Simulation summary

At the r2SCAN ΔSCF on r2SCAN+rVV10 geometries level, a surface Ti atom (bonded to 5 O, and to S of the adsorbate; 0.7 Å below the adsorbate-free surface's top heavy atom) beside intact adsorbed H2S on clean anatase TiO2(101) surface (coverage 0.86 per nm²) (remark: its lab check passed, but had no case like this; less sure for a transition metal in a compound) shows an EB(Ti 2p3/2) − EB(substrate Ti 2p3/2) of -0.07 eV, an initial-state term of ΔEB(Ti 2p3/2) relative to the substrate line of -0.23 eV and a core-hole screening contribution to the Ti 2p3/2 BE shift relative to the substrate signal of 0.16 eV.
According to PBEsol ΔSCF on r2SCAN+rVV10 geometries, a surface Ti atom (bonded to 5 N, and to C of the adsorbate; 0.1 Å above the adsorbate-free surface's top heavy atom) beside the adsorbed product of the step AlMe3 → AlMe2* + Me* on bare TiN(100) (coverage 0.86 per nm²) (remark: its lab check passed, but had no case like this; the program warned about the relaxation's electronic state; the product may have lower forms) has an EB(Ti 2p3/2) − EB(substrate Ti 2p3/2) of 0.24 eV.